Calculated properties

cubic Li-Mg-Rh-Ga compound LiMgRhGa (F4̄3m) by r²SCAN -> G 44 GPa, Young modulus 115 GPa
CH2 (Pnma) by DD-r2SCANH -> computed electronic band gap 9.98 eV
rhombohedral CrGeS₃ (R3̄) by r2SCAN+rVV10 -> net magnetic moment μ 0.00 μ_B/atom
monoclinic ScNaGe₂O₆ (C2/c) by an optimally tuned hybrid (PBE-based) -> optimally tuned short-range exact-exchange fraction 30.2 %, spread Ω of the Wannier function used in the optimal tuning 0.98 Å²
Ti3Pd7 (P4/mmm), (111) surface by r²SCAN -> surface energy σ 1.70 J/m2
defect stannite ZnGa2Se4 (I-42m), (103) surface by r²SCAN -> surface energy σ 0.43 J/m2
Pd3Pb2S2 (R-3m) by r²SCAN -> G 22 GPa, Young modulus 60 GPa
barium tetragermanate-type BaSi₄O₉ (P321) by an optimally tuned hybrid (PBE-based, with a spin-orbit correction) -> computed E_g^dir − E_g (optimally tuned hybrid) 0.00 eV
tetragonal manganese aluminum silicide (Mn₆AlSi) (P4/mmm), (112) facet by r²SCAN -> surface energy σ 1.76 J/m2
KInTe2 (I4/mcm), neutral K vacancy by r2SCAN+rVV10 with the RPA's correction -> energy to create a vacancy of the most electropositive constituent (RPA-corrected) 3.25 eV
orthorhombic rhodium zirconium silicide (Rh₂ZrSi) (Cmcm) by r²SCAN -> E_form -1.03 eV atom⁻¹
TlSeS2 (P1) by HSE06 -> computed electronic band gap 1.32 eV
Y3Tl5 (Cmcm) by r²SCAN -> G 24 GPa, Young modulus 64 GPa
rhombohedral chromium titanium nitride (CrTiN₂) (R3̄m) by r2SCAN+rVV10 -> largest atom-resolved magnetic moment 2.21 μB, magnetization 0.65 T, magnitude of the spin polarisation of the Fermi-level density of states 82 %, lowest energy among non-FM spin configurations, referenced to FM 132 meV per magnetic atom
hexagonal Au-Bi compound Au₂Bi₃ (P6₃/mmc) by r²SCAN -> mass density 12.34 g cm⁻³, decomposition energy (negative if stable) 28 meV atom⁻¹, cohesive energy (E_coh) 2.72 eV atom⁻¹, density of states at the Fermi level 0.37 per eV per atom
Mg2CdZn2S5 (P1) by r²SCAN -> atomic volume 21.8 A^3/atom
monoclinic strontium silver antimonide (SrAg₃Sb₂) (C2/m), neutral Sr-site vacancy (V_Sr), Sr-rich by r²SCAN -> formation energy E_f 3.19 eV
rhombohedral potassium calcium fluoride (K₄CaF₆) (R3̄c) by r²SCAN -> bulk modulus B 32 GPa
monoclinic Sc₆Sb₅Te (C2/m), temperature: 1200 by PET-MAD, by classical dynamics at 300 K -> α_L(300 K) from MD with a universal MLIP 13.2 ×10⁻⁶ K⁻¹
PrGaO3 (Pnma) by HSE06 (remark: 4f levels left out) -> computed lowest direct bandgap 5.55 eV, computed band gap including spin-orbit coupling 5.49 eV
RaGe2O5 (Cmce) by HSE06 -> E_form -2.03 eV atom⁻¹
monoclinic aluminum sulfide (Al₂S₃) (Cc) by HSE06 -> computed lowest direct bandgap 4.08 eV [lab value: Al2S3 (α, P61): band gap = 4.1 eV (300 K)]
antifluorite Mg₂Si by the study of doping limits (r2SCAN, against HSE06's band edges) -> n-type doping limit below the CBM -0.672 eV, p-type pinning level E_pin − E_VBM -0.31 eV
hexagonal La-Ni-Zn compound LaNiZn₄ (P6̄m2) by r²SCAN -> mass density 7.50 g cm⁻³, decomposition energy (negative if stable) 13 meV atom⁻¹, cohesive energy (E_coh) 2.76 eV atom⁻¹, density of states at the Fermi level 0.54 per eV per atom